isolated neutral Sb–Bi atom pair, lowest state found, head-on (180° c.m. scattering), c.m. energies
functional: scalar-relativistic ωB97M-V
remark: not checked against measurements; lacks spin-orbit coupling, which matters here
distance of closest approach (at 1 eV): 2.077 Å
distance of closest approach (at 3 eV): 1.994 Å
distance of closest approach (at 10 eV): 1.821 Å
distance of closest approach (at 30 eV): 1.592 Å
distance of closest approach (at 100 eV): 1.305 Å

an isolated pair of neutral C and Ni atoms, lowest electronic state found, head-on collision, by centre-of-mass energy
functional: scalar-relativistic PBE0
remark: not checked against measurements
distance of closest approach (at 1 eV): 1.229 Å
distance of closest approach (at 3 eV): 1.174 Å
distance of closest approach (at 10 eV): 1.051 Å
distance of closest approach (at 30 eV): 0.886 Å
distance of closest approach (at 100 eV): 0.690 Å
distance of closest approach (at 300 eV): 0.524 Å

isolated neutral Mn–Ga atom pair, lowest state found, head-on (180° c.m. scattering), c.m. energies
functional: scalar-relativistic CCSD(T)
remark: not checked against measurements
distance of closest approach (at 3000 eV): 0.3778 Å

isolated neutral Ar–As atom pair, lowest state found, head-on (180° c.m. scattering), c.m. energies
functional: scalar-relativistic MP2
remark: not checked against measurements
distance of closest approach (at 1000 eV): 0.523 Å

an isolated pair of neutral Se and In atoms, lowest electronic state found, head-on collision, by centre-of-mass energy
functional: scalar-relativistic Hartree-Fock
remark: not checked against measurements
distance of closest approach (at 1 eV): 1.958 Å
distance of closest approach (at 3 eV): 1.854 Å
distance of closest approach (at 10 eV): 1.661 Å
distance of closest approach (at 30 eV): 1.423 Å
distance of closest approach (at 100 eV): 1.141 Å
distance of closest approach (at 300 eV): 0.906 Å

isolated neutral Cl–Cs atom pair, lowest state found, head-on (180° c.m. scattering), c.m. energies
functional: scalar-relativistic ωB97M-V
remark: not checked against measurements
distance of closest approach (at 1000 eV): 0.593 Å
distance of closest approach (at 3000 eV): 0.4006 Å

an isolated pair of neutral Sr and Xe atoms, lowest electronic state found, head-on collision, by centre-of-mass energy
functional: scalar-relativistic PBE0
remark: not checked against measurements
distance of closest approach (at 1000 eV): 0.704 Å
distance of closest approach (at 3000 eV): 0.4963 Å

isolated neutral Li–Y atom pair, lowest state found, head-on (180° c.m. scattering), c.m. energies
functional: scalar-relativistic r²SCAN
remark: not checked against measurements
distance of closest approach (at 1 eV): 1.897 Å
distance of closest approach (at 3 eV): 1.620 Å
distance of closest approach (at 10 eV): 1.298 Å
distance of closest approach (at 30 eV): 1.022 Å
distance of closest approach (at 100 eV): 0.724 Å
distance of closest approach (at 300 eV): 0.500 Å

an isolated pair of neutral As and In atoms, lowest electronic state found, head-on collision, by centre-of-mass energy
functional: scalar-relativistic MP2
remark: not checked against measurements
distance of closest approach (at 1 eV): 1.935 Å
distance of closest approach (at 3 eV): 1.818 Å
distance of closest approach (at 10 eV): 1.617 Å
distance of closest approach (at 30 eV): 1.385 Å
distance of closest approach (at 100 eV): 1.121 Å
distance of closest approach (at 300 eV): 0.895 Å

isolated neutral Mn–Ba atom pair, lowest state found, head-on (180° c.m. scattering), c.m. energies
functional: scalar-relativistic MP2
remark: not checked against measurements; less sure, as one determinant describes the pair poorly; far from CCSD(T), as second order isn't enough
distance of closest approach (at 10 eV): 1.561 Å

isolated neutral Ni–Cs atom pair, lowest state found, head-on (180° c.m. scattering), c.m. energies
functional: scalar-relativistic MP2
remark: not checked against measurements
distance of closest approach (at 30 eV): 1.337 Å
distance of closest approach (at 100 eV): 1.089 Å
distance of closest approach (at 300 eV): 0.870 Å
distance of closest approach (at 1000 eV): 0.636 Å

isolated neutral Rh–Hf atom pair, lowest state found, head-on (180° c.m. scattering), c.m. energies
functional: scalar-relativistic MP2
remark: not checked against measurements; lacks spin-orbit coupling, which matters here; far from CCSD(T), as second order isn't enough
distance of closest approach (at 1 eV): 1.601 Å
distance of closest approach (at 3 eV): 1.568 Å
distance of closest approach (at 10 eV): 1.484 Å
distance of closest approach (at 30 eV): 1.346 Å

isolated neutral Ti–Ge atom pair, lowest state found, head-on (180° c.m. scattering), c.m. energies
functional: scalar-relativistic CCSD(T)
remark: not checked against measurements
distance of closest approach (at 3000 eV): 0.3691 Å

isolated neutral Mo–Pt atom pair, lowest state found, head-on (180° c.m. scattering), c.m. energies
functional: scalar-relativistic Hartree-Fock
remark: not checked against measurements; lacks spin-orbit coupling, which matters here
distance of closest approach (at 3 eV): 1.997 Å
distance of closest approach (at 10 eV): 1.710 Å
distance of closest approach (at 30 eV): 1.453 Å
distance of closest approach (at 100 eV): 1.190 Å

isolated neutral Br–Mo atom pair, lowest state found, head-on (180° c.m. scattering), c.m. energies
functional: scalar-relativistic Hartree-Fock
remark: not checked against measurements
distance of closest approach (at 1 eV): 1.988 Å
distance of closest approach (at 3 eV): 1.888 Å
distance of closest approach (at 10 eV): 1.693 Å
distance of closest approach (at 30 eV): 1.449 Å
distance of closest approach (at 100 eV): 1.156 Å
distance of closest approach (at 300 eV): 0.889 Å

isolated neutral Co–Re atom pair, lowest state found, head-on (180° c.m. scattering), c.m. energies
functional: scalar-relativistic Hartree-Fock
remark: not checked against measurements; lacks spin-orbit coupling, which matters here
distance of closest approach (at 10 eV): 1.707 Å
distance of closest approach (at 30 eV): 1.346 Å
distance of closest approach (at 100 eV): 1.067 Å

an isolated pair of neutral Y and La atoms, lowest electronic state found, head-on collision, by centre-of-mass energy
functional: scalar-relativistic r²SCAN
remark: not checked against measurements; r2SCAN's free La atom has a configuration that isn't the lowest in CCSD(T)
distance of closest approach (at 1 eV): 2.114 Å
distance of closest approach (at 3 eV): 2.009 Å
distance of closest approach (at 10 eV): 1.797 Å
distance of closest approach (at 30 eV): 1.550 Å
distance of closest approach (at 100 eV): 1.249 Å

isolated neutral H–K atom pair, lowest state found, head-on (180° c.m. scattering), c.m. energies
functional: scalar-relativistic CCSD(T)
remark: not checked against measurements
distance of closest approach (at 3000 eV): 0.0615 Å

isolated neutral Mg–Mo atom pair, lowest state found, head-on (180° c.m. scattering), c.m. energies
functional: scalar-relativistic PBE0
remark: not checked against measurements
distance of closest approach (at 1 eV): 2.213 Å
distance of closest approach (at 3 eV): 1.974 Å
distance of closest approach (at 10 eV): 1.605 Å
distance of closest approach (at 30 eV): 1.292 Å
distance of closest approach (at 100 eV): 0.992 Å
distance of closest approach (at 300 eV): 0.723 Å

isolated neutral Tc–Sn atom pair, lowest state found, head-on (180° c.m. scattering), c.m. energies
functional: scalar-relativistic MP2
remark: not checked against measurements; less sure, as one determinant describes the pair poorly
distance of closest approach (at 1 eV): 2.000 Å
distance of closest approach (at 3 eV): 1.901 Å
distance of closest approach (at 30 eV): 1.498 Å

isolated neutral Rb–Cd atom pair, lowest state found, head-on (180° c.m. scattering), c.m. energies
functional: scalar-relativistic MP2
remark: not checked against measurements
distance of closest approach (at 1 eV): 2.692 Å
distance of closest approach (at 3 eV): 2.290 Å
distance of closest approach (at 10 eV): 1.846 Å
distance of closest approach (at 30 eV): 1.501 Å
distance of closest approach (at 100 eV): 1.176 Å
distance of closest approach (at 300 eV): 0.923 Å

an isolated pair of neutral Mn and Xe atoms, lowest electronic state found, head-on collision, by centre-of-mass energy
functional: scalar-relativistic ωB97M-V
remark: not checked against measurements
distance of closest approach (at 1000 eV): 0.621 Å
distance of closest approach (at 3000 eV): 0.444 Å

isolated neutral Mn–Zn atom pair, lowest state found, head-on (180° c.m. scattering), c.m. energies
functional: scalar-relativistic r²SCAN
remark: not checked against measurements
distance of closest approach (at 1000 eV): 0.527 Å
distance of closest approach (at 3000 eV): 0.374 Å

isolated neutral Be–K atom pair, lowest state found, head-on (180° c.m. scattering), c.m. energies
functional: scalar-relativistic PBE0
remark: not checked against measurements
distance of closest approach (at 1000 eV): 0.2761 Å
distance of closest approach (at 3000 eV): 0.1518 Å

isolated neutral Be–Tl atom pair, lowest state found, head-on (180° c.m. scattering), c.m. energies
functional: scalar-relativistic ωB97M-V
remark: not checked against measurements
distance of closest approach (at 1000 eV): 0.4035 Å
distance of closest approach (at 3000 eV): 0.2579 Å

isolated neutral P–Pd atom pair, lowest state found, head-on (180° c.m. scattering), c.m. energies
functional: scalar-relativistic CCSD(T)
remark: not checked against measurements
distance of closest approach (at 1000 eV): 0.541 Å
distance of closest approach (at 3000 eV): 0.3698 Å

K + K system (two neutral atoms in free space), lowest state found, head-on (180° c.m. scattering), c.m. energies
functional: scalar-relativistic ωB97M-V
remark: not checked against measurements
distance of closest approach (at 1 eV): 2.399 Å
distance of closest approach (at 3 eV): 2.073 Å
distance of closest approach (at 10 eV): 1.708 Å
distance of closest approach (at 30 eV): 1.368 Å
distance of closest approach (at 100 eV): 0.992 Å
distance of closest approach (at 300 eV): 0.729 Å

isolated neutral Zr–Re atom pair, lowest state found, head-on (180° c.m. scattering), c.m. energies
functional: scalar-relativistic CCSD(T)
remark: not checked against measurements
distance of closest approach (at 300 eV): 0.940 Å
distance of closest approach (at 1000 eV): 0.707 Å

isolated neutral He–Lu atom pair, lowest state found, head-on (180° c.m. scattering), c.m. energies
functional: scalar-relativistic r²SCAN
remark: not checked against measurements
distance of closest approach (at 1 eV): 1.809 Å
distance of closest approach (at 3 eV): 1.500 Å
distance of closest approach (at 10 eV): 1.202 Å
distance of closest approach (at 30 eV): 0.931 Å
distance of closest approach (at 100 eV): 0.660 Å
distance of closest approach (at 300 eV): 0.4653 Å

isolated neutral Tl–Pb atom pair, lowest state found, head-on (180° c.m. scattering), c.m. energies
functional: scalar-relativistic ωB97M-V
remark: not checked against measurements; lacks spin-orbit coupling, which matters here
distance of closest approach (at 1 eV): 2.242 Å
distance of closest approach (at 3 eV): 2.103 Å
distance of closest approach (at 10 eV): 1.867 Å
distance of closest approach (at 30 eV): 1.619 Å
distance of closest approach (at 100 eV): 1.338 Å

an isolated pair of neutral Mn and Sn atoms, lowest electronic state found, head-on collision, by centre-of-mass energy
functional: scalar-relativistic Hartree-Fock
remark: not checked against measurements
distance of closest approach (at 1000 eV): 0.613 Å
distance of closest approach (at 3000 eV): 0.4353 Å

isolated neutral Sr–Ru atom pair, lowest state found, head-on (180° c.m. scattering), c.m. energies
functional: scalar-relativistic Hartree-Fock
remark: not checked against measurements
distance of closest approach (at 3 eV): 2.083 Å
distance of closest approach (at 10 eV): 1.687 Å
distance of closest approach (at 30 eV): 1.413 Å
distance of closest approach (at 100 eV): 1.141 Å
distance of closest approach (at 300 eV): 0.910 Å
distance of closest approach (at 1000 eV): 0.662 Å